Calculated properties

Compound & Space group & Case & Method & Remark & Result \\
\hline
Hg2Ba & Imma & Hg-site Zn, 1-in-16 replacement & HSEsol & - & mean density of states in a window of roughly ±0.4 eV centred on E_F 0.596 states/eV per atom \\
ZrHf4C2N3 & I4mm & neutral vacancy on the Zr sublattice, 50-atom host supercell & HISS & - & mean density of states in a window of roughly ±0.4 eV centred on E_F 0.187 states/eV per atom \\
CoRuMg2Sb2 & C2/c & neutral vacancy on the Co sublattice, 24-atom host supercell & r²SCAN & - & mean density of states in a window of roughly ±0.4 eV centred on E_F 0.508 states/eV per atom; spin polarization P close to the Fermi level 2.86 %; total spin moment per cell 2.244 μB; maximum spin magnetic moment on a single atom 0.918 μB \\
Hf2Ti3Al2C3 & R-3m & neutral Al-on-Ti antisite (6-fold site), 40-atom cell & vdW-DF2 & - & mean density of states in a window of roughly ±0.4 eV centred on E_F 0.334 states/eV per atom \\
Cu2Ti & Fd-3m & Cu-site Pd, 1-in-16 replacement & r²SCAN & - & mean density of states in a window of roughly ±0.4 eV centred on E_F 0.826 states/eV per atom; spin polarization P close to the Fermi level 25.82 %; total spin moment per cell 15.45 μB; maximum spin magnetic moment on a single atom 1.401 μB \\
Ga4Zr5 & P63/mcm & - & r2SCAN+SOC & - & mean density of states in a window of roughly ±0.4 eV centred on E_F 0.842 states/eV per atom \\
FeMn2As & F-43m & - & GGA-PBEsol & - & mean density of states in a window of roughly ±0.4 eV centred on E_F 0.759 states/eV per atom; spin polarization P close to the Fermi level 75.11 %; maximum spin magnetic moment on a single atom 2.626 μB \\
Ru4TaTi3 & P4/mmm & neutral vacancy on the Ta sublattice, 32-atom host supercell & BLYP & - & mean density of states in a window of roughly ±0.4 eV centred on E_F 0.334 states/eV per atom \\
MnMoV2 & P4/mmm & neutral vacancy on the Mo sublattice, 32-atom host supercell & r²SCAN & - & mean density of states in a window of roughly ±0.4 eV centred on E_F 0.693 states/eV per atom \\
Zn2Ag3La & P6/mmm & neutral native La interstitial, 36-atom host supercell & vdW-DF3-opt1 & doubtful: a label or description may not fit the structure that was computed & mean density of states in a window of roughly ±0.4 eV centred on E_F 0.494 states/eV per atom \\
rock-salt ScN & Fm-3m & neutral Sc vacancy, 32-atom cell & LDA & doubtful: a missing or small moment may come from starting with too little spin, or none & mean density of states in a window of roughly ±0.4 eV centred on E_F 0.267 states/eV per atom \\
Ba3Zn4Ga2 & C2/m & neutral Ga vacancy, 27-atom cell & r2SCAN+SOC & - & mean density of states in a window of roughly ±0.4 eV centred on E_F 0.787 states/eV per atom \\
PtHfTe4 & P-3m1 & neutral vacancy on the Pt sublattice, 24-atom host supercell & rev-vdW-DF2 & - & mean density of states in a window of roughly ±0.4 eV centred on E_F 0.374 states/eV per atom \\
SnInAg & F-43m & - & LAK & doubtful & mean density of states in a window of roughly ±0.4 eV centred on E_F 0.305 states/eV per atom \\
NbCr6Sn5Ge & P-6m2 & - & TM & - & mean density of states in a window of roughly ±0.4 eV centred on E_F 1.072 states/eV per atom \\
SnAg7Au3 & P3m1 & neutral Au on the Ag site (next to 7 Ag, 2 Au and 2 Sn), 33-atom host supercell & HSE12 & - & mean density of states in a window of roughly ±0.4 eV centred on E_F 0.225 states/eV per atom \\
In3PSb2 & P-3m1 & P-site Ge, 1-in-4 replacement & r2SCAN+SOC & - & mean density of states in a window of roughly ±0.4 eV centred on E_F 0.476 states/eV per atom \\
IrW3 & Pm-3n & - & OFR2 & - & mean density of states in a window of roughly ±0.4 eV centred on E_F 0.962 states/eV per atom \\
ZrS (zirconium monosulfide) & P4/nmm & - & GGA-PBEsol & - & mean density of states in a window of roughly ±0.4 eV centred on E_F 0.598 states/eV per atom \\
La2Au3ZnGa4 & P-4m2 & neutral La-on-Ga antisite (site 3 of 3), 30-atom cell & HSE & - & mean density of states in a window of roughly ±0.4 eV centred on E_F 0.367 states/eV per atom \\
RuTa15 & Pm-3m & neutral vacancy on the Ta sublattice (site 4 of 4), 32-atom host supercell & SG4 & - & mean density of states in a window of roughly ±0.4 eV centred on E_F 1.125 states/eV per atom \\
Ti4C3Bi & P63/mmc & Bi-site As, x_As = 12.5% & r2SCAN+SOC & - & mean density of states in a window of roughly ±0.4 eV centred on E_F 0.449 states/eV per atom \\
Ti5Ge & Cmmm & - & r2SCAN+D3(BJ)-ATM+SOC & - & mean density of states in a window of roughly ±0.4 eV centred on E_F 1.122 states/eV per atom \\
WNbS4 & R3m & S-site Se (site 3 of 8), 1-in-24 replacement & rev-vdW-DF2 & - & mean density of states in a window of roughly ±0.4 eV centred on E_F 0.366 states/eV per atom \\
Ni4PdFe4Mn & P4mm & Ni-site Co (site 3 of 4), x_Co = 25% & SCAN+rVV10 & - & mean density of states in a window of roughly ±0.4 eV centred on E_F 0.641 states/eV per atom; spin polarization P close to the Fermi level -54.12 %; total spin moment per cell 19.42 μB; maximum spin magnetic moment on a single atom 3.727 μB \\
NbZnF6 & P312 & neutral Ar interstitial, 24-atom host supercell & GGA-PBEsol & - & mean density of states in a window of roughly ±0.4 eV centred on E_F 0.690 states/eV per atom \\
Cu3SbSe4 & I-42m & Mg substituting for Sb, 1 in 4 & GGA-PBEsol & - & mean density of states in a window of roughly ±0.4 eV centred on E_F 0.476 states/eV per atom \\
Sn3CuSr3 & P-1 & neutral vacancy on the Sn sublattice (next to 3 Cu), 28-atom host supercell & GGA-PBEsol & - & mean density of states in a window of roughly ±0.4 eV centred on E_F 0.375 states/eV per atom \\
Nb10Si7 & P-31m & neutral Si vacancy (6-fold site), 34-atom cell & HSEsol & doubtful: the average over energy may be far from the value at the Fermi level itself, and can even change the other way & mean density of states in a window of roughly ±0.4 eV centred on E_F 0.450 states/eV per atom \\
Zr5S8 & R-3m & neutral vacancy on the S sublattice (3-fold site), 26-atom host supercell & GGA-PBEsol & - & mean density of states in a window of roughly ±0.4 eV centred on E_F 0.479 states/eV per atom \\
AuNi4Tb & F-43m & neutral Ni on the Au site, 24-atom host supercell & r²SCAN & - & mean density of states in a window of roughly ±0.4 eV centred on E_F 1.193 states/eV per atom; spin polarization P close to the Fermi level -55.63 %; total spin moment per cell 30.52 μB; maximum spin magnetic moment on a single atom 5.895 μB \\
AlIrLa & Pnma & - & r2SCAN+SOC & - & mean density of states in a window of roughly ±0.4 eV centred on E_F 0.566 states/eV per atom \\